{"compound": "Cd1 O5 Ti2", "space_group": "Cmcm", "method": "SevenNet-0 (machine-learned potential)", "highest zone-centre vibration of the computed cell [cm⁻¹]": 947.6}
{"compound": "Ga1 I4 In2 Na1", "space_group": "P2/m", "method": "mBJ", "theoretical smallest direct gap [eV]": 1.841}
{"compound": "Co3 In3 Pd2", "space_group": "P-62m", "method": "GGA-PBEsol", "density of states within about 0.2 eV of the Fermi level [states/eV per atom]": 1.018, "spin polarisation near the Fermi level [%]": -70.70, "largest spin moment on one atom [μB]": 1.328}
{"compound": "Ag1 Cl4 Ga1", "space_group": "I-4", "method": "r²SCAN", "formation energy [eV per atom]": -1.1}
{"compound": "Co4AlIn2Ge", "space_group": "Pmmm", "system": "+3% biaxial strain in the (001) plane", "method": "r²SCAN", "net magnetic moment [μB per atom]": 0.4}
{"compound": "Mg1 Pb2 Se5 Sn2", "space_group": "R3m", "method": "HISS", "theoretical smallest direct gap [eV]": 0.504}
{"compound": "Ag4SiGeSe6", "space_group": "Cm", "system": "on the lattice of Ag4SiGeS6", "method": "GGA-PBEsol", "theoretical band gap [eV]": 0.0}
{"compound": "epsilon-InSe", "system": "+1.5% uniaxial strain along [11-20]", "method": "r2SCAN+D3(BJ)", "volume [Å³ per atom]": 30}
{"compound": "Ru2CuAl3", "space_group": "P4/mmm", "method": "rSCAN", "density of states within about 0.2 eV of the Fermi level [states/eV per atom]": 0.312}
{"compound": "Mo2Pt3Ag3", "space_group": "Amm2", "method": "MACE-MPA-0 (machine-learned potential)", "shear modulus (Hill average) [GPa]": 46.54, "Young's modulus (Hill average) [GPa]": 125.3, "Poisson's ratio (Hill average)": 0.347, "longitudinal speed of sound in a polycrystal [km/s]": 3.767, "transverse speed of sound in a polycrystal [km/s]": 1.825, "elastic Debye temperature [K]": 240.6}
{"compound": "C1 Ge1 Ta2", "space_group": "P63/mmc", "method": "vdW-DF2", "volume [Å³ per atom]": 15}
{"compound": "Ge3 Pb6 Sn1", "space_group": "I-4m2", "method": "optB86b-vdW", "remark": "doubtful: it includes the strain energy of another functional's geometry", "formation energy [eV per atom]": 0.3}
{"compound": "Ag1 Al1 Ir1 Mg1", "space_group": "F-43m", "system": "on the lattice of MgIrRhAl", "method": "GGA-PBEsol", "lowest optical phonon at the zone centre (negative if imaginary) [cm⁻¹]": 144.6, "electron-phonon coupling constant λ": 0.216, "electrons' mean free path at 300 K [nm]": 24.58}
{"compound": "gamma′-TiCo3", "system": "-1.2% biaxial strain in the (111) plane", "method": "MACE-MPA-0 (machine-learned potential)", "lowest optical phonon at the zone centre (negative if imaginary) [cm⁻¹]": 156.5}
{"compound": "Al1 Cu2 Zr1", "space_group": "P63/mmc", "method": "r²SCAN", "resistivity from phonons at 300 K (in the basal plane) [μΩ cm]": 26.15, "resistivity from phonons at 300 K (along c) [μΩ cm]": 24.52, "electron-phonon coupling constant λ": 0.276, "electrons' mean free path at 300 K [nm]": 7.805}
{"compound": "F6 Ga1 In1 Mn1", "space_group": "P312", "system": "+1.5% biaxial strain in the (0001) plane", "method": "r2SCAN+rVV10", "largest spin moment on one atom [μB]": 4.442, "energy relative to the unstrained cell [meV/atom]": 1.929, "mean in-plane stress, positive in tension [GPa]": 1.290}